{"compound": "Mo in place of one Si atom in the top plane of the Co/Si-terminated CoSi(100) surface", "method": "rev-vdW-DF2", "remark": "this method missed its lab check on pure metals", "solute segregation energy (zero at the corresponding site 4.4 Å deep, negative where this site is more stable) [eV]": -0.07}
{"compound": "dissociation of an isolated ZrOCl molecule into ZrCl and O⁻ upon capture of a free electron", "method": "PBE0-D3(BJ)//ωB97X-D3(BJ)", "remark": "not checked against measurements; a ground state's spin is unsure", "thermochemical threshold at 0 K [eV]": 6.27}
{"compound": "freestanding (111)-oriented ZrO2 thin film 2 cation layers thick, cut from the ferroelectric orthorhombic Pca2_1 phase", "system": "polar axis: c, adsorbates: none", "method": "r2SCAN+rVV10", "remark": "not checked against measurements", "average bond length of 2-fold coordinated O at the negative polar surface [angstrom]": 1.99, "mean Bader charge on O atoms coordinated to 2 cations on the negatively poled surface [e]": -1.24, "average bond length of 3-fold coordinated O at the negative polar surface [angstrom]": 2.13, "mean Bader charge on O atoms coordinated to 3 cations on the negatively poled surface [e]": -1.33, "average bond length of 4-fold coordinated O at the negative polar surface [angstrom]": 2.21, "mean Bader charge on O atoms coordinated to 4 cations on the negatively poled surface [e]": -1.34}
{"compound": "a-In-Ga-O (cation ratio In:Ga = 2:1)", "system": "O atom (bonded to 1 In and 2 Ga; 2.69 Å from the defect) at interstitial H (charge -1; as a hydroxyl; nearest metals Ga at 2.4 Å, In at 2.5 Å, Ga at 2.6 Å, In at 2.6 Å and In at 2.7 Å)", "method": "r²SCAN", "remark": "not checked against measurements; a learned potential made the glass; metals trap two of the electrons, and in HSE06 such forms are almost never as stable as charge +1; without the cell's charged background, about 0.2 eV higher per unit of positive charge; with the core hole its sign may differ", "initial-state O 1s binding energy relative to the average for oxygen in the defect-free film [eV]": -0.43, "O 1s BE shift (initial state only, same atom, defective minus pristine) [eV]": -0.27}
{"compound": "scission of surface-bound Al(CH2CHCH2)(C2H5) into surface-bound Al(C2H5) and CH2CHCH2 on the Al/Ni termination of NiAl(110)", "method": "optB88-vdW//rev-vdW-DF2", "remark": "the same calculation in rev-vdW-DF2 missed its lab check; no saddle was found on the path", "activation energy along the proposed path, from the adsorbed reactant [eV]": 0.39}
{"compound": "wurtzite AlN with Zn on 6.25% of the cation sites and Mo on 2.08% of the cation sites", "system": "stress-free, one quasi-random Al44Zn3MoN48 cell", "method": "r²SCAN", "remark": "the same calculation in HSE06 missed its lab check", "theoretical band gap E_g (counting any defect levels) [eV]": 1.29}
{"compound": "beta-gallium oxide", "system": "substitutional chromium on the gallium site, 4i lattice site, nearest-neighbour shell of 6 O atoms, mean separation 2.00 Å", "method": "r²SCAN", "nearest-neighbour distance d_NN of Cr (neighbour: O), charge +2 [angstrom]": 1.80, "chromium displacement from the lattice site in the +2 charge state [angstrom]": 0.04, "nearest-neighbour distance d_NN of Cr (neighbour: O), charge +1 [angstrom]": 1.85, "chromium displacement from the lattice site in the +1 charge state [angstrom]": 0.03, "nearest-neighbour distance d_NN of Cr (neighbour: O), charge 0 [angstrom]": 1.96, "chromium displacement from the lattice site in the 0 charge state [angstrom]": 0.05}
{"compound": "alumina (Al2O3)", "space_group": "R-3c", "system": "cleavage along the (01-12) plane, corundum structure, cleaved between layers 1.35 Å apart, both surfaces O-terminated", "method": "r²SCAN", "normal traction T_n at rigid opening δ = 1.05 Å [GPa]": 23.7, "normal traction T_n at rigid opening δ = 1.4 Å [GPa]": 14.2, "normal traction T_n at rigid opening δ = 1.9 Å [GPa]": 6.41, "normal traction T_n at rigid opening δ = 2.6 Å [GPa]": 2.13, "normal traction T_n at rigid opening δ = 3.6 Å [GPa]": 0.44}
{"compound": "CH2NCH2(a) → CH2NCH(a) + H(a) on the Cu(111) facet", "method": "optB88-vdW//rev-vdW-DF2", "remark": "not checked against measurements", "reaction energy at infinite separation of the adsorbed species [eV]": 0.66}
{"compound": "TiO2 (anatase)", "system": "(001)-oriented film under -0.5% biaxial strain, space group I41/amd, axes of the ideal anatase cell with a ≤ b", "method": "r2SCAN+rVV10", "remark": "not checked against measurements", "a-axis lattice constant [angstrom]": 3.756, "length of lattice vector b [angstrom]": 3.756, "cell parameter along the c axis [angstrom]": 9.600, "formula-unit volume [Å^3]": 33.86}
{"compound": "tetragonal (P42/nmc) phase of ZrO2 doped with Nd on 6.25% of cation sites, with 1.56% of the O sites vacant for charge compensation", "system": "no applied stress, one SQS realization with cell contents Zr30Nd2O63", "method": "r2SCAN+rVV10", "remark": "not checked against measurements", "min(a_pc, b_pc, c_pc) [angstrom]": 5.111, "length of the middle pseudocubic axis [angstrom]": 5.124, "longest pseudocubic lattice constant [angstrom]": 5.197}
{"compound": "pristine RuAl (110) facet", "system": "surface Ru atom (bonded to 6 Al and 4 Ru, and to Zr of the adsorbate; 0.2 Å below the adsorbate-free surface's top heavy atom) beside intact adsorbed ZrCl4, adsorption density 1.00 nm⁻²", "method": "r2SCAN+rVV10", "smallest bonded Ru–Al distance [angstrom]": 2.51, "maximum bond distance r_max(Ru–Al) [angstrom]": 2.62, "shortest Ru-Ru bond distance [angstrom]": 2.81, "upper end of the Ru–Ru bond-length range [angstrom]": 2.95, "length of the Ru-Zr bond to the adsorbed species [angstrom]": 2.31}
{"compound": "C2H2(ads) on Mo(110)", "method": "rev-vdW-DF2", "nearest surface Mo distance from adsorbate C [angstrom]": 2.16, "internal C-H bond length of the adsorbate [angstrom]": 1.10, "length of the C–C bond in the adsorbed state [angstrom]": 1.43}
{"compound": "BaPt2Ga2", "space_group": "P2_1/c", "system": "r2SCAN-relaxed structure, b < c < a", "method": "LAK", "mean Fermi velocity v_F [×10⁵ m/s]": 4.15}
{"compound": "Si4O5N2 on Si(001)", "system": "Si dangling bond (backed by three Si, a centre of the Pb family) with added S near the interface, 0.9 Å into the Si from interface 1", "method": "TASK", "remark": "one site in one model; a lower structure may be missing; the passivant also bonds to other atoms; a nearby site is lower; a lower state of another sort isn't counted; includes a wider rearrangement of the stack; the same calculation in HSE06 missed its lab check", "+1/-1 trap level above the silicon valence band edge [eV]": 0.77}
{"compound": "wz-ZnO with a cation-site Mg concentration of 50%", "system": "(0001) thin film, +2% epitaxial strain, one Zn24Mg24O48 SQS supercell, lowest unconstrained path found for ferroelectric switching of 48 f.u.", "method": "r2SCAN+rVV10", "remark": "not checked against measurements", "polarization reversal barrier [meV per formula unit]": 49.2}
{"compound": "4H-silicon carbide", "system": "titanium–hydrogen defect pair (Ti_Si–H_i), 4H polytype, charge -1, Cs symmetry, local vibrational mode: the 2nd highest of 3", "method": "PBEsol at r2SCAN's lattice", "harmonic wavenumber ν̃ [cm-1]": 1283}
{"compound": "Mn at the Σ9 (114)[1-10] symmetric tilt grain boundary in fcc Rh", "system": "substituting for Rh 0.7 Å from the boundary plane, one solute atom per 1.23 nm²", "method": "r²SCAN", "remark": "this method missed its lab check", "solute segregation energy, referenced to a substitutional site in bulk Rh (negative values favour segregation) [eV]": -0.08}
{"compound": "restructured amorphous SiO2 surface bearing free OH groups following uptake of 2.8 HCl per nm²", "system": "1.45 nm² supercell", "method": "r2SCAN+rVV10", "remark": "a rebuilt layer, which a real surface needn't reach; one patch of a glass that a learned potential made", "pre-modification mean Bader charge of surface Si that becomes bonded to 1 added Cl [e]": 3.34, "mean Bader charge of surface Si bonded to 1 added Cl, after modification [e]": 3.30, "starting mean length of the surviving Si–O back bonds at surface Si to which 1 added Cl will be bonded [angstrom]": 1.635, "mean bond distance from surface Si carrying 1 added Cl to its back-bonded O neighbors, intact bonds, after modification [angstrom]": 1.619}
{"compound": "gas-phase reaction ScCp2F → ScCp2 + F", "method": "CCSD(T)//PBE0-D3(BJ)", "remark": "not checked against measurements", "bond dissociation enthalpy at 298 K [kJ/mol]": 630.7}
{"compound": "aqueous half-reaction [MoOF3(OH)(H2O)]⁻ + e⁻ ⇌ [MoF3(OH)3]²⁻", "method": "LC-ωPBE-D3(BJ)/SMD//B3LYP-D4 with no outer waters and a literature proton hydration energy", "remark": "the same calculation in ωB97M-V/SMD missed its lab check; the method's mean absolute error on like measurements is 0.44 V; a species may have a lower form", "standard-state reduction potential referenced to SHE [V]": -0.99}
{"compound": "electron-induced heterolytic cleavage B(O)H → BH⁺ + O⁻ in the gas phase", "method": "r2SCAN-D4//ωB97X-D3(BJ)", "remark": "not checked against measurements", "thermochemical threshold at 0 K [eV]": 17.72}
{"compound": "near-interface H interstitial in SiO2/Si(111)", "system": "d = 2.5 Å into Si from interface 2, 2-fold Si coordination for q = +1, 1-fold for q = -1", "method": "HSE06", "remark": "one site in one model; this method missed its lab check", "one third of the trace of the 29Si hyperfine tensor A, atom with the most spin, charge state 0 [MHz]": -97.1}
{"compound": "wurtzite CoO(0001) with 5.7 bridging OH per nm² (a model of cobalt's native oxide) versus methylated amorphous SiO2 (a model of SiOCH), with 2.8 Si-CH3 and 1.4 OH per nm²", "system": "initial uptake of bis(ethylcyclopentadienyl)ruthenium after the inhibitor acetylacetone (enol) (100 Pa; a full layer wherever it stays), 10 Pa precursor partial pressure", "method": "transition-state theory on HSE06-D3(BJ)//r2SCAN+rVV10 (no better than guessing on published processes)", "remark": "r2SCAN+rVV10 missed its lab check on sticking probabilities; first steps on ideal surfaces, not a film's selectivity; one patch of a glass that a learned potential made; the limits are for a further step that takes 1 s or no time; the slab may have a lower form; this approach missed its lab check on selectivity; uptake on SiOCH may be too high; uptake on oxidised Co is rough", "lower limit of log10 of the uptake rate on oxidised Co over that on SiOCH at 150 °C": -18.5, "upper limit of log10 of the uptake rate on oxidized Co over that on SiOCH at 150 °C": -15.2}
{"compound": "CH3OH* → CH3* + OH* on Si-terminated RhSi(011) (MnP-type, b < a < c)", "method": "r2SCAN+rVV10//rev-vdW-DF2", "remark": "the same calculation in rev-vdW-DF2 missed its lab check; a structure isn't fully relaxed", "transition-state energy relative to the adsorbed reactant [eV]": 1.07, "E_TS relative to the gas-phase reactant [eV]": 0.03}
{"compound": "AlN (wurtzite), Mg content 25% and Mo content 8.33% of cation sites", "system": "stress-free, Al32Mg12Mo4N48 SQS supercell, one configuration, monodomain", "method": "HSE06", "remark": "not checked against measurements", "piezoelectric modulus e33 [C/m²]": 1.74, "piezoelectric modulus e31 [C/m²]": -0.49, "piezoelectric modulus e15 [C/m²]": -0.25, "piezoelectric stress constant e31,f of a clamped thin film [C/m²]": -1.21}
{"compound": "second transition state in the aqueous cleavage of the Si-O bond of Si(OSiH3)(OH)2-OSiH3 (a cluster model of SiO2) by acid hydrolysis with H3O⁺", "system": "3 further explicit waters, etchant at 1 mol/L, associative path; at this point: H transfer", "method": "ωB97M-V/SMD//B3LYP-D4", "Wiberg bond index of the Si–O bond to the leaving group": 0.47, "IAO partial charge of the central Si [e]": 1.89, "IAO atomic charge on the departing O atom [e]": -0.90}
{"compound": "Si-terminated C54 TiSi2(111) slab with Zn substituted at one Si site 4.4 Å below the surface", "system": "shortest axis a, longest axis c", "method": "r2SCAN+rVV10 on rescaled rev-vdW-DF2 geometries", "remark": "the same calculation in rev-vdW-DF2 missed its lab check on pure metals; the clean surface is partly reconstructed", "E_sub (Zn replacing Si, solid Zn and Si as references) [eV]": 0.86}
{"compound": "trigonal yttrium oxyfluoride", "system": "substitutional magnesium on the yttrium site", "method": "DD-RSH-CAM", "remark": "the host's gap may be too wide; this method missed its lab check", "(1+/1-) transition level above the valence band [eV]": 2.97, "(1+/1-) transition level below the conduction band [eV]": 5.55}
{"compound": "decomposition of chemisorbed or physisorbed CH3C(O)CHC(CH2)O to surface-bound CH3CCHC(CH2)O and O on Ni/Si-terminated NiSi(111)", "method": "harmonic transition-state theory on r2SCAN+rVV10//rev-vdW-DF2", "remark": "the same calculation in rev-vdW-DF2 missed its lab check on barriers; the barrier may be far too high, as the path may not begin at the reactant's lowest pose", "decadic logarithm of the forward rate coefficient in s⁻¹ at 200 °C": 5.2, "decadic logarithm of the forward rate coefficient in s⁻¹ at 300 °C": 6.6, "decadic logarithm of the forward rate coefficient in s⁻¹ at 400 °C": 7.6, "log10 of the reverse reaction rate per site in s⁻¹ at unit coverages and 300 °C": -0.6}
{"compound": "LiNbO3-type lithium tantalate", "system": "substitutional ruthenium on the lithium site", "method": "HSE06", "nearest-neighbour distance d_NN of Ru (neighbour: O), charge +5 [angstrom]": 1.80, "ruthenium displacement from the lattice site in the +5 charge state [angstrom]": 0.23, "nearest-neighbour distance d_NN of Ru (neighbour: O), charge +4 [angstrom]": 1.91, "ruthenium displacement from the lattice site in the +4 charge state [angstrom]": 0.26, "nearest-neighbour distance d_NN of Ru (neighbour: O), charge +3 [angstrom]": 1.94, "ruthenium displacement from the lattice site in the +3 charge state [angstrom]": 0.28}
{"compound": "reaction Ir(MeCp)* + O* → Ir(cyclo[C(CH2)CHCHCHCH])* + OH* on Ir(111)", "method": "RPBE//rev-vdW-DF2", "remark": "the barrier may be too low, as DFT didn't follow the whole path", "E_TS − E_IS, with the reactants adsorbed separately as the initial state [eV]": 1.37}